DFT results

amorphous In-Zn oxide (In:Zn = 1:3), Zn atom (with a share of the trapped electrons; neighbours O at 1.93, 2.00 and 2.20 Å; nearest metal In at 2.53 Å; 2.84 Å from the defect) at an O vacancy holding one H (charge -1; as H on metal; the missing O was bonded to 2 In and 2 Zn; nearest metals Zn at 2.1 Å, In at 2.2 Å, In at 2.3 Å, Zn at 2.8 Å and Zn at 3.0 Å)
functional: LAK on r2SCAN geometries
remark: such values missed their lab check; a learned potential made the glass; it may ionize in a larger cell; metals trap two of the electrons, and in HSE06 such forms are almost never as stable as charge +1
zinc-67 quadrupolar coupling C_Q: 24.3 MHz
quadrupolar asymmetry parameter η_Q: 0.51

monoclinic HfO2 [P21/c], Mg on Hf's site next to interstitial H, net spin 1 μB at charge -2 and 0 μB at charge -3, in a metastable form at charge -2
functional: DFT (r2SCAN)
remark: one charge is never the lowest (negative U); the pair isn't bound at some charges; one vibration describes it poorly; the host also self-traps holes; such barriers missed their lab check, and real ones can be far lower
classical hole-capture energy barrier from the crossing of the configuration-coordinate curves, initial charge -3: 0.38 eV

Al8SbAs7 [No. 216], Re-on-Al substitution, ordered-alloy host, Wyckoff position 16e, coordinated by 3 As and 1 Sb (mean bond length 2.49 Å)
functional: DD-RSH-CAM
remark: a charge may not be stable
upper limit of the stable charge-state range: 2 e
lower end of the stable charge-state range: -1 e

α-quartz SiO2 [P3221], Ga on Si's site next to Mg on Si's site, charge 0, spin 1/2, about C1 symmetry, nucleus: Si with 4 O at 1.56 to 1.66 Å, 4.26 Å from the atom with the most spin
functional: r2SCAN on HSE06 geometries
remark: the isotropic part lacks core polarization
²⁹Si isotropic hf coupling (A_xx + A_yy + A_zz)/3: -1.14 MHz
²⁹Si anisotropic hyperfine parameter b (with A∥ = a + 2b): -0.29 MHz

indium gallium oxide (amorphous, 1 In per 5 Ga), O atom (bonded to 2 In and 1 Ga; 3.26 Å from the defect) at interstitial H (charge +1; as a hydroxyl; nearest metals Ga at 2.4 Å, Ga at 2.6 Å, Ga at 2.7 Å, In at 2.8 Å and In at 2.9 Å)
functional: LAK on r2SCAN geometries
remark: such values missed their lab check; a learned potential made the glass
C_Q(¹⁷O): 5.63 MHz

gas-phase dissociative ionization e⁻ + Ge(NMe2)4 → Ge(NMe2)3 + NMe2⁺ (rearranged) + 2 e⁻
functional: ωB97M-V//ωB97X-D3(BJ)
remark: not checked against measurements
thermodynamic threshold energy at 0 K: 8.89 eV

amorphous Al2O3 surface at a coverage of 7.2 OH per nm², surface O atom (bonded to H and Al, and to Zn of the adsorbate; 0.5 Å below the adsorbate-free surface's top heavy atom) beside the adsorbed product of the step O-H* + ZnEt2 → O-ZnEt* + C2H6, adsorbed at an areal density of 0.90/nm²
functional: r2SCAN ΔSCF on r2SCAN+rVV10 geometries
remark: its lab check passed, but had no case like this; one small patch, and a learned potential made the glass; the surface is metastable, as it has a lower form; the product may have lower forms
O 1s BE (vs. E_vac of the adsorbate-free surface, one-point calibration to experiment): 537.65 eV
O 1s chemical shift referenced to the substrate's own O 1s line: 1.62 eV
initial-state component of the O 1s binding energy shift with respect to the substrate line: 0.96 eV
final-state contribution to the O 1s core-level shift relative to the substrate peak: 0.66 eV

indium gallium oxide (amorphous, 3 In per 1 Ga), O atom (bonded to 3 In and 1 Ga; 2.93 Å from the defect) at interstitial H (charge -1; as a hydroxyl; nearest metals In at 2.4 Å, In at 2.6 Å, In at 2.8 Å, In at 2.8 Å and In at 3.5 Å)
functional: DFT (r2SCAN)
remark: such values missed their lab check; a learned potential made the glass; it may ionize in a larger cell; metals trap two of the electrons, and in HSE06 such forms are almost never as stable as charge +1; includes a lasting rearrangement of the glass; the sign means little, as η is near 1
C_Q(¹⁷O): -3.07 MHz
quadrupolar asymmetry parameter η_Q: 0.97

F on O's site in amorphous Ga-Zn oxide (Ga:Zn = 1:1), at an O site originally bonded to Ga at 1.85 Å, Ga at 1.89 Å, Zn at 1.97 Å, Fermi level at the conduction band minimum, against ½F2 and ½O2
functional: DD-PBE0
remark: a learned potential made the glass; not checked against measurements; one site in one model; includes a lasting rearrangement of the glass
E^f (q = -1): -0.35 eV

GaMe3 adsorbed on β-Si3N4(0001) with 6.0 Cl and 6.0 NH per nm², coverage 0.67 × 10¹⁴ cm⁻², molecular state
functional: r2SCAN+rVV10
remark: not checked against measurements; at best metastable, as a reacted form is lower in r2SCAN+rVV10
E_slab+ads − E_slab − E_ads,free: -0.37 eV

aqueous oxidation of the Si-Ge bond of SiH2-Ge on an edge of a ten-atom cage cut from silicon and capped with H, as on a (100) face, with Si elsewhere (a cluster model of SiGe) by H2O2, 3 additional explicit water molecules, 1 M etchant, stepwise oxidation
functional: PBE0-D3(BJ)/SMD//B3LYP-D4
remark: this method missed its lab check; ωB97M-V's barriers for Ge and SiGe are far above those from measured etch rates
effective activation Gibbs energy at 25 °C (maximum rise above the lowest preceding minimum, reactants included): 103.0 kJ mol⁻¹
lg(k/s⁻¹) per bond from Eyring theory at 25 °C and c(etchant) = 1 mol/L: -5.3

FE Hf0.5Zr0.5O2(001) (Pca2_1) between Si-terminated CoSi2(001) plates with no voltage across them, 8 cation planes thick, ordered alloy, fluorite-type CoSi2 strained to fit the film, abrupt single-domain model, polarization counted from cubic fluorite, with 1/2 O added for each outermost cation at its top interface, polarized away from the top interface, at the interface that the polarization points away from
functional: r2SCAN+rVV10
remark: not checked against measurements; the electrode is strained by up to 5.1%
surface density of contacts between the film's Hf and the electrode's Si: 11.4 per nm²
minimum distance between Hf in the film and Si in the electrode: 3.32 Å
⟨d⟩ of Hf(film)–Si(electrode) contacts: 3.36 Å

one H atom interacting with a free-standing 1H-WSe2 monolayer containing one V_Se on its top face, at the penetration transition state
functional: r2SCAN+rVV10
remark: the highest hop lies on one face, not in the crossing
ω_max of the guest (harmonic, fixed sheet): 2214 cm⁻¹
2nd highest guest harmonic frequency in the rigid-sheet approximation: 351 cm⁻¹

monoclinic Ga2O3, Ga vacancy adjacent to a Ca-on-Ga substitution, charge -1, spin 1/2, on the Ga site with 4 O at a mean 1.84 Å and the Ga site with 6 O at a mean 2.00 Å, about C1 symmetry, nucleus: Ga with 5 O at 1.87 to 2.05 Å, 3.85 Å from the atom with the most spin
functional: hybrid DFT (HSE06)
nuclear quadrupole coupling constant (NQCC) of gallium-69: 30.3 MHz
electric field gradient asymmetry parameter: 0.34
Voronoi spin population of the atom: 0.001 electrons
d-orbital spin population in the atom's PAW sphere: 0.001 electrons

grain boundary diffusion of Ta in bcc Mo along the Σ5(210)[001] symmetric tilt boundary
functional: DFT (r2SCAN)
remark: this method missed its lab check; may depend on the cell's width
E_segr vs the solute in its ground-state site in bulk Mo (<0 = bound): -0.12 eV

H interstitial near the SiO2/Si(001) interface (model 2), 1.4 Å deep on the Si side of interface 1, 2 Si bonds for q = +1, 1 Si bonds for q = -1, E_F = E_VBM(Si), μ from H2 molecules
functional: hybrid DFT (HSE06)
remark: one site in one model; includes a wider rearrangement of the stack; not checked against measurements
defect formation energy E_f for q = 0: 0.70 eV
defect formation energy E_f for q = -1: 1.61 eV

TaN [No. 187], isolated [2-1-10] wire in vacuum, 1.56 nm in diameter,, wire stoichiometry Ta26N26, 52 atoms in the 1D unit cell, temperature 300 K, axial current flow
functional: PBEsol on rescaled r2SCAN geometries
remark: not checked against measurements
ballistic conductance: 12.1 G₀
ballistic Landauer conductance per cross-sectional area G/A: 0.498 ×10¹⁵ S/m²
area-normalized ballistic conductance relative to bulk: 10.7
fraction of bulk conductivity at the same constant scattering time: 9.79
majority-spin ballistic conductance fraction G_maj/(G_maj + G_min): 57 %

Ti3SiC2 [P63/mmc], Rh migration by the vacancy mechanism, on Si's site, paired with a vacancy of Si
functional: PBEsol on r2SCAN geometries
remark: not checked against measurements
vacancy–solute binding energy, positive for attraction: 0.03 eV

bare Cu(111), N atom (in C2H6N; bonded to 2 C, and to 2 Cu of the surface; one of 2 alike) of the adsorbed product of the step Ti(NMe2)3* → Ti(NMe2)2* + NMe2* (earlier: Ti(NMe2)4 dissociates at its bond to NMe2), coverage 1.14 per nm²
functional: r2SCAN on r2SCAN+rVV10 geometries
remark: the product may have lower forms
ground-state partial charge on N from Bader analysis: -1.17 e
final-state Bader charge of N, including the core-hole charge: -1.16 e
extra electrons in the adsorbate's Bader volumes with the core hole relative to the ground state (overestimate of charge transfer): 0.69

aqueous-phase reaction of HF2⁻ with SiF3-SiH2F (Si cluster model) that breaks the Si-Si bond, 1 M etchant, 3 more waters treated explicitly, associative channel
functional: B3LYP-D4/C-PCM
remark: this method missed its lab check
Gibbs free energy at 25 °C of the upper point relative to the lower point (points taken from the ωB97M-V barrier): 71.9 kJ mol⁻¹

adsorbate-free Pd(111), Cl atom (in Cl4W; bonded to W) of the adsorbed product of the step WCl5 → WCl4* + Cl*, adsorbed at an areal density of 0.95/nm²
functional: r2SCAN ΔSCF on r2SCAN+rVV10 geometries
remark: its lab check passed, but had no case like this; the product may have lower forms
Cl 2p3/2 binding energy (referenced to the Fermi level, calibrated to one measured line): 198.08 eV

cubic GaAs, As vacancy adjacent to a B-on-Ga substitution, charge 0, spin 1/2, about Cs symmetry, nucleus: As with 4 Ga at 2.45 to 2.46 Å, 5.87 Å from the atom with the most spin, mean of 2 alike
functional: hybrid DFT (HSE06)
remark: this charge is never the stable one; the isotropic part lacks core polarization; in a test radical the isotropic part was over 25% off the all-electron value
⁷⁵As isotropic hyperfine coupling constant a_iso: 80.9 MHz
⁷⁵As anisotropic HFCC (A∥ − A_iso)/2: 5.97 MHz

rutile SnO2(110), initially clean, with 6.2 adsorbed H per nm², removal of one surface atom as H2O(g), 1.29 nm^2 surface supercell
functional: r2SCAN+rVV10
remark: not checked against measurements; a rebuilt layer, which a real surface needn't reach; an upper bound; electrons probably enter the slab's conduction band, so it's sensitive to the cell and method; sensitive to the slab's thickness
energy of removal at the most favourable site found, using surface ligands where any are needed: 1.01 eV

Ru(0001) slab with H adatoms in threefold fcc sites at full monolayer coverage, O atom (in a molecule with no bond to the surface; bonded to C and Hf; O-C 1.39 Å, O-Hf 1.93 Å; one of 3 alike) of intact adsorbed Hf(OMe)4, adsorbed at an areal density of 0.99/nm²
functional: r2SCAN ΔSCF on r2SCAN+rVV10 geometries
remark: not checked against measurements; the hole is probably overscreened in this small cell
core-level O 1s binding-energy shift (relative to O bonded to C and Hf in gaseous Hf(OMe)4, after adding the adsorbate-free surface's work function): -0.84 eV
final-state (screening) part of the O 1s shift (relative to O bonded to C and Hf in gaseous Hf(OMe)4, after adding the adsorbate-free surface's work function): -1.56 eV

Nb self-diffusion along the Σ5 (210)[001] symmetric tilt grain boundary in bcc Nb
functional: DFT (r2SCAN)
remark: this method missed its lab check; may depend on the cell's width
migration energy of the Nb self-interstitial atom (SIA) in the [1-20] direction: 1.73 eV

antimony-doped cubic SrTiO3 (space group Pm-3m), 6.25% Ti-site substitution, 1.0×10²¹ cm⁻³, neutral dopants in a periodic supercell, undoped r2SCAN lattice parameters, without SOC
functional: HSE06 on r2SCAN geometries
remark: not checked against measurements; forms that distort the whole host were lower
doping-induced shift of the lowest sublevel of the split valence band edge: -0.213 eV
share of the valence-band-edge spectral weight in the lowest split level: 21 %
doping-induced shift of the second-lowest sublevel of the split valence band edge: -0.052 eV
share of the valence-band-edge spectral weight in the second-lowest split level: 78 %

tetragonal SrTiO3 [No. 140], Sr vacancy, total magnetic moment 1 μB for q = -1 and 0 μB for q = -2
functional: DD-r2SCAN
remark: one charge is never the lowest (negative U); depends on the cell's size; may include a distortion of the host itself; such barriers missed their lab check, and real ones can be far lower
ΔE_b for electron capture, q = -1 (classical, from potential energy curves along the configuration coordinate): 0.80 eV

α-quartz GeO2 [P3121], interstitial H next to interstitial H, charge +1, spin 1/2, about C1 symmetry, nucleus: Ge with 4 O at 1.74 to 2.19 Å, with the most spin
functional: PBEsol on HSE06 geometries
remark: this charge is never the stable one
germanium-73 quadrupole coupling constant (QCC): -57.2 MHz
Voronoi spin population of the atom: 0.407 electrons

Ge(100)-(2×1), with one OH and one H on each dimer, and every OH on the same side of the row, Hf atom (in Cl3Hf; bonded to 3 Cl, and to 2 O of the surface) of reacted HfCl4 (split into Cl3HHfO (with OH from the slab, on O) and Cl (on Ge)), coverage 0.78 per nm²
functional: PBEsol ΔSCF on r2SCAN+rVV10 geometries
remark: its lab check passed, but had no case like this; its calibration, in a metal, may not carry over; other products may be lower; less sure, as electrons probably drifted into a level that the hole pulls down; less sure for a transition metal in a compound
Hf 4f7/2 BE (vs. E_vac of the adsorbate-free surface, one-point calibration to experiment): 21.33 eV

single Ar atom inserted into amorphous Ru50Ta50, in one cell, at the highest saddle of the easiest endless path, with nearby atoms Ru 2.33, Ru 2.45, Ta 2.45, Ta 2.54, Ta 2.71, Ta 3.03 Å away, without zero-point energy
functional: RPBE on rescaled r2SCAN geometries
remark: not checked against measurements; the chain of hops may not join up in DFT; for H in metallic glasses such barriers are mostly above the measured ones; a learned potential made the glass
solution energy plus diffusion barrier per atom, from Ar gas: 9.05 eV
energy barrier to diffusion E_diff: 2.56 eV

amorphous In-Ga oxide (In:Ga = 2:1), O atom (bonded to 3 In and 1 Ga; 2.65 Å from the defect) at interstitial H (charge +1; as a hydroxyl; nearest metals In at 2.5 Å, In at 2.5 Å, In at 2.8 Å, In at 3.0 Å and In at 3.1 Å)
functional: DFT (r2SCAN)
remark: such values missed their lab check; a learned potential made the glass
C_Q(¹⁷O): 2.47 MHz
quadrupolar asymmetry parameter η_Q: 0.77

H-capped diamond(111), each top C atom bonded to exactly one H, ordered monolayer of the alkyne C10H18 (C-H* + R-C≡CH → C-CH=CHR*, R = octyl), 5.21 molecules/nm², 2 per cell
functional: r2SCAN+rVV10 on rev-vdW-DF2 geometries
remark: this kind of calculation missed its lab check; such changes were mostly too negative
work function shift ΔΦ on coating (vacuum-level step, excluding band bending): -0.36 eV